When V3Cr2 (space group Fmmm) is calculated with DFT (PBEsol), the volume is 12.1 Å³/atom.
When TaNTe (space group R-3m) is calculated with vdW-DF-cx (remark: doubtful: it includes the strain energy of another functional's geometry), the formation energy is -0.99 eV/atom.